TM gives ZrScSb (P4/nmm) (remark: doubtful: it includes the strain energy of another functional's geometry) an energy of mixing from Sc2Sb and Zr2Sb in the P4/nmm structure of 50.99 meV/atom.